* ZrMoN2 (P-6m2): PET-MAD-S 1.6 (machine-learned potential) wavenumber of the lowest-lying optical phonon at the Brillouin zone centre (negative if imaginary) 173.4 cm^-1